{"compound": "(0001)-oriented AgGaC2O6 surface", "space_group": "R-3, rhombohedral", "system": "alternate slab termination", "method": "r²SCAN+rVV10", "remark": "may be polar", "surface energy [J/m2]": 1.15}
{"compound": "Mn6Fe4Ge5Si", "space_group": "Amm2", "method": "r²SCAN", "largest atomic moment [μB]": 3.43, "magnetisation [T]": 1.56, "size of the spin polarisation at Fermi level [%]": 46, "lead of parallel spins over the best other order [meV per magnetic atom]": 30}
{"compound": "HfSc4N5", "space_group": "I4/m, tetragonal", "method": "r²SCAN", "energy of formation [eV/atom]": -2.20}
{"compound": "(11-1)-oriented Sn5Cu2Pt3Hf3Sc2 surface", "space_group": "C2, monoclinic", "method": "r²SCAN", "remark": "may be polar", "surface energy [J/m2]": 1.82}
{"compound": "Nb2Ta2C3As2", "space_group": "P-3m1, trigonal", "method": "r²SCAN", "share of the equilibrium shape on its main form of face [%]": 93, "elongation of the equilibrium shape": 1}
{"compound": "RuAl3O6", "space_group": "C2, monoclinic", "method": "r²SCAN", "volume [Å³/atom]": 9.0}
{"compound": "GeRuO4", "space_group": "Cmmm, orthorhombic", "method": "r²SCAN", "density [g/cm³]": 6.57, "energy above competing phases [meV/atom]": 61, "cohesive energy [eV/atom]": 5.03}
{"compound": "IrY3Te2", "space_group": "P-3m1, trigonal", "method": "r²SCAN", "net moment [μB/atom]": 0.00}
{"compound": "Zn4P6ON12", "space_group": "I-43m, cubic", "method": "r²SCAN", "density [g/cm³]": 4.06, "energy above competing phases [meV/atom]": -15, "cohesive energy [eV/atom]": 4.45}
{"compound": "La4Y2O9", "space_group": "C2/m", "method": "G0W0@r²SCAN", "theoretical band gap by G0W0 [eV]": 5.71}
{"compound": "S6O17", "space_group": "P1, triclinic", "method": "r²SCAN+rVV10", "hole self-trapping energy [eV]": 1.05, "depth of the self-trapped hole's level [eV]": 2.22}
{"compound": "Sn6Sb4OTe", "space_group": "Cm, monoclinic", "method": "r²SCAN", "density [g/cm³]": 6.46, "energy above competing phases [meV/atom]": 148, "cohesive energy [eV/atom]": 3.05, "states at Fermi level [per eV per atom]": 0.39}